We ran transition-state theory on HSE06-D3(BJ)//r2SCAN+rVV10 on the reaction GeH2(g) + Cl* → GeH2Cl* (insertion in a surface bond) at a surface Ge atom next to Si on Cl-covered Si(001)-2×1 (2.36 nm² surface cell) (remark: not checked against measurements; a barrierless path may exist) and found that its log10(rate/s⁻¹) per free site from the gas at 1 Torr, 600 °C is 4.1, its log10(rate/s⁻¹) per free site from the gas at 1 Torr, 800 °C is 3.7, its log10(rate/s⁻¹) per free site from the gas at 1 Torr, 1000 °C is 3.5, its log10 k (s⁻¹) for barrier crossing from the adsorbed state, 400 °C is 11.6, its log10 k (s⁻¹) for barrier crossing from the adsorbed state, 600 °C is 11.8 and its log10 k (s⁻¹) for barrier crossing from the adsorbed state, 800 °C is 11.9.
When the etch step (*O)3SiF + CF4(g) → (*O)2SiF2 + *OCF3 (CF4 breaking the Si-O back bond) on amorphous SiO2 with 4.1 OH per nm² (at the Si that starts bonded to F at 1.56, O at 1.61, O at 1.62 and O at 1.63 Å, whose 1.63 Å bond breaks, 1.45 nm² cell) is calculated with transition-state theory on HSE06-D3(BJ)//r2SCAN+rVV10 with a CCSD(T) cluster correction (remark: r2SCAN+rVV10 missed its lab check on barriers; one patch of a glass that a learned potential made; one site of one small amorphous model; the surface is metastable, as it has a lower form), the log10(r/s⁻¹) for barrier crossing per vacant site from the gas at 1 Torr and 25 °C is -46.2, the log10(r/s⁻¹) for barrier crossing per vacant site from the gas at 1 Torr and 250 °C is -25.4, the log10(r/s⁻¹) for barrier crossing per vacant site from the gas at 1 Torr and 600 °C is -14.1, the log₁₀ of the surface reaction rate constant k (s⁻¹) from the adsorbed state at 25 °C is -44.1, the log₁₀ of the surface reaction rate constant k (s⁻¹) from the adsorbed state at 250 °C is -20.1 and the log₁₀ of the surface reaction rate constant k (s⁻¹) from the adsorbed state at 600 °C is -7.3.
When the reaction SiH3CH3(g) → SiH3* + CH3* (dissociative adsorption) at the two atoms of one dimer (bare Ge and bare Ge) on H-terminated Ge(001)-(2×1) except at the reaction site (2.56 nm² surface cell) is calculated with transition-state theory on HSE06-D3(BJ)//r2SCAN+rVV10 (remark: r2SCAN+rVV10 missed its lab check on barriers), the log10(rate/s⁻¹) per free site from the gas at 1 Torr, 300 °C is -7.2, the log10(rate/s⁻¹) per free site from the gas at 1 Torr, 400 °C is -5.9, the log10(rate/s⁻¹) per free site from the gas at 1 Torr, 500 °C is -4.9, the log10 k (s⁻¹) for barrier crossing from the adsorbed state, 300 °C is -1.6, the log10 k (s⁻¹) for barrier crossing from the adsorbed state, 400 °C is 0.4 and the log10 k (s⁻¹) for barrier crossing from the adsorbed state, 500 °C is 1.9.
When the reaction C2H4(g) → C2H4* (addition to dangling bonds; one C atom bonds to each site) at the two atoms of one dimer (bare Si and bare Si) on bare silicon (001) wafer surface, 2×1 reconstructed (2.36 nm² surface cell) is calculated with transition-state theory on rev-vdW-DF2//r2SCAN+rVV10 (remark: r2SCAN+rVV10 missed its lab check on barriers), the log10(rate/s⁻¹) per free site from the gas at 1 Torr, 800 °C is 4.5, the log10(rate/s⁻¹) per free site from the gas at 1 Torr, 1000 °C is 4.2, the log10 k (s⁻¹) for barrier crossing from the adsorbed state, 400 °C is 11.7, the log10 k (s⁻¹) for barrier crossing from the adsorbed state, 600 °C is 11.8, the log10 k (s⁻¹) for barrier crossing from the adsorbed state, 800 °C is 11.9 and the log10 k (s⁻¹) for barrier crossing from the adsorbed state, 1000 °C is 11.9.
When the etch step (*N)2SiF2 + H2(g) → (*N)SiHF2 + *NH (H2 breaking the Si-N back bond; once the site has reacted with 1 HF; the site also has a dative bond to *NH2) on β-Si3N4(0001) surface with 6.0 NH2 and 6.0 NH groups per nm² (1.50 nm² surface cell) is calculated with transition-state theory on r2SCAN+rVV10 (remark: this method missed its lab check on barriers), the log10(rate/s⁻¹) per free site, from the gas at 1 Torr and 25 °C is -25.2, the log10(rate/s⁻¹) per free site, from the gas at 1 Torr and 250 °C is -12.9 and the log10(rate/s⁻¹) per free site, from the gas at 1 Torr and 600 °C is -6.4.
We ran transition-state theory on r2SCAN+rVV10 on the ligand transfer F* + SiCl4 → Cl* + SiFCl3, which hands Cl to a top Al atom (originally bonded to 6 F; already with 1 Cl in place of as many F) on α-AlF3(01-12) at its sixfold site (1.92 nm² cell) (remark: this method missed its lab check on barriers; the products lie above the transition state) and found that its log10(rate/s⁻¹) per free site, from the gas at 1 Torr and 150 °C is -14.0, its log10(rate/s⁻¹) per free site, from the gas at 1 Torr and 250 °C is -11.2, its log10(rate/s⁻¹) per free site, from the gas at 1 Torr and 350 °C is -9.3, its log10 k (k in s⁻¹) at 150 °C, starting from the adsorbed state is -9.6, its log10 k (k in s⁻¹) at 250 °C, starting from the adsorbed state is -5.5 and its log10 k (k in s⁻¹) at 350 °C, starting from the adsorbed state is -2.7.
When the ligand transfer F* + SOCl2 → Cl* + SOFCl, which hands Cl to a top Zn atom (originally bonded to 4 F and 1 O) on fluorinated wurtzite ZnO(10-10), with 11.9 F per nm² (1.34 nm² cell) is calculated with transition-state theory on RPBE//r2SCAN+rVV10 (remark: r2SCAN+rVV10 missed its lab check on barriers; the products lie above the transition state; the surface is metastable, as it has a lower form), the log10(rate/s⁻¹) per free site, from the gas at 1 Torr and 150 °C is -20.3, the log10(rate/s⁻¹) per free site, from the gas at 1 Torr and 250 °C is -16.4 and the log10(rate/s⁻¹) per free site, from the gas at 1 Torr and 350 °C is -13.6.
When the ligand transfer Cl* + HI → I* + HCl, which hands I to a top Ni atom (originally bonded to 5 Cl) on NiCl2(10-14) facet (1.44 nm² surface cell) is calculated with transition-state theory on rev-vdW-DF2//r2SCAN+rVV10 (remark: r2SCAN+rVV10 missed its lab check on barriers; the saddle may be that of another motion), the log10(rate/s⁻¹) per free site, from the gas at 1 Torr and 150 °C is -3.5, the log10(rate/s⁻¹) per free site, from the gas at 1 Torr and 250 °C is -2.4, the log10(rate/s⁻¹) per free site, from the gas at 1 Torr and 350 °C is -1.6, the log10 k (k in s⁻¹) at 150 °C, starting from the adsorbed state is 1.9, the log10 k (k in s⁻¹) at 250 °C, starting from the adsorbed state is 3.8 and the log10 k (k in s⁻¹) at 350 °C, starting from the adsorbed state is 5.0.